DFT results

## Ba2ScP2 in C2/c, neutral P vacancy, 30-atom cell
BLYP results
electronic DOS in a window of about ±0.4 eV centered on the Fermi energy: 0.751 states/eV per atom

## In6Mg2Sr in No. 71
HSE06 results
electronic DOS in a window of about ±0.4 eV centered on the Fermi energy: 0.294 states/eV per atom

## Ti4GaN2 in Cmcm, Ge substituting for Ga, 1 in 6
HSE06 results
electronic DOS in a window of about ±0.4 eV centered on the Fermi energy: 0.330 states/eV per atom

## Mo3ReS7Te in No. 6, neutral vacant S site (Va_S) (site 6 of 7), 24-atom simulation cell
rVV10 results
electronic DOS in a window of about ±0.4 eV centered on the Fermi energy: 0.431 states/eV per atom
near-E_F spin polarization: 4.12 %
total spin moment per cell: 0.547 μ_B
max. atomic spin moment m_s: 0.170 μ_B

## Al8Hf3Sc in No. 156, Si-for-Al substitution (Si_Al) (site 3 of 4), 1 out of 24
r2SCAN+rVV10+SOC results
electronic DOS in a window of about ±0.4 eV centered on the Fermi energy: 0.359 states/eV per atom

## Ag7Al3 in No. 1, neutral vacant Ag site (Va_Ag) (site 5 of 7), 30-atom simulation cell
HSE06 results
electronic DOS in a window of about ±0.4 eV centered on the Fermi energy: 0.241 states/eV per atom

## MnRh2Sc in No. 123
LDA results
electronic DOS in a window of about ±0.4 eV centered on the Fermi energy: 0.544 states/eV per atom
near-E_F spin polarization: 42.77 %
max. atomic spin moment m_s: 3.712 μ_B

## Al3Pt2 in No. 164, Ta-for-Al substitution (Ta_Al) (6-fold site), 1 out of 18
HISS results
electronic DOS in a window of about ±0.4 eV centered on the Fermi energy: 0.171 states/eV per atom